Calculated properties

When B2 Mo1 Ni1 (Pnma, no. 62) is calculated with r²SCAN, the atomic volume is 9.2 Å3/atom.
When As3 Sr4 (Pbam, no. 55) is calculated with r2SCAN+rVV10, the stiffness coefficient c11 is 72.6 GPa, the stiffness coefficient c12 is 20.9 GPa, the stiffness coefficient c13 is 24.0 GPa, the stiffness coefficient c22 is 55.3 GPa, the stiffness coefficient c23 is 27.4 GPa and the stiffness coefficient c33 is 82.4 GPa.
When Dy1 N2 Y1 (P4/mmm, no. 123) is calculated with r²SCAN, the splitting of the top two valence bands is 0.00 eV.
We ran r2SCAN+rVV10 on Al1 As1 Ga2 Te3 (Cm, no. 8) and found that its Ga–As nearest-neighbor distance is 2.46 Å, its Al–As nearest-neighbor distance is 2.50 Å and its Ga–Te nearest-neighbor distance is 2.54 Å.
When Al9 Pt3 Y2 (C2/c, no. 15) is calculated with r²SCAN, the yttrium site moment is 0.16 μ_B.
We ran r2SCAN+rVV10 on Pt1 Se4 Sn1 (P2/m, no. 10) and found that its rate of change of the band gap with pressure is -247 meV/GPa, its theoretical band-gap deformation potential dE_g/d ln V is 6.67 eV, its theoretical dE_g^dir/d ln V is 7.44 eV and its hydrostatic bulk modulus is 27.0 GPa.
When Ba3Rh2In4 (C2/m) is calculated with r²SCAN, the DOS(EF) is 0.66 per eV per atom.
We ran r²SCAN on Ca1 Sn2 Zn2 (P4/nmm, no. 129) and found that its average volume of calcium atoms by Bader partitioning is 16.1 Å³, its average volume of zinc atoms by Bader partitioning is 19.4 Å³ and its average volume of tin atoms by Bader partitioning is 30.9 Å³.
We ran r2SCAN shifted to the HSE06 gap on Au1 In1 S1 (P21/c, no. 14) and found that its refractive index extrapolated to infinite wavelength is 3.42, its optical permittivity ε_opt is 11.7, its index of refraction n for 589 nm light is 4.38, its long-wavelength birefringence is 0.979, its double refraction for 589 nm light is 1.746 and its absorption threshold for vertical transitions at α = 1 μm⁻¹ is 1.51 eV.
We ran r²SCAN on Cs1 Ga2 H8 Rb1 (R-3m, no. 166) and found that its E_f is -0.26 eV atom⁻¹.
We ran r²SCAN on Ca2La3Mg3 (Immm) and found that its DOS(EF) is 0.98 per eV per atom.
When B4 Co4 U1 (P42/nmc, no. 137) is calculated with r²SCAN, the U 6d electron count per atom (filled states) is 3.0, the EF-referenced center of mass of the occupied U 6d partial DOS is -4.43 eV, the U 5f electron count per atom (filled states) is 2.8, the EF-referenced center of mass of the occupied U 5f partial DOS is -1.21 eV, the Co 3d electron count per atom (filled states) is 7.8 and the EF-referenced center of mass of the occupied Co 3d partial DOS is -2.67 eV.